{"compound": "ZrMo4 intermetallic", "space_group": "R-3m", "method": "PBEsol", "remark": "without LO-TO splitting", "top zone-centre optical mode [cm^-1]": 250}
{"compound": "Cs2NiF5 (cesium nickel fluoride)", "space_group": "P4/mmm", "system": "-3.6% [001] uniaxial strain, lateral dimensions fixed", "method": "sX-LDA", "total magnetic moment per atom [μ_B/atom]": 0.00}
{"compound": "LaIrC2 (lanthanum iridium carbide)", "space_group": "Cmcm", "method": "PBEsol", "calculated E_gap [eV]": 0.00}
{"compound": "CsNaHgSe2 (cesium sodium mercury selenide)", "space_group": "I-4m2", "method": "r2SCAN", "effective mass of electrons [m_0]": 0.18}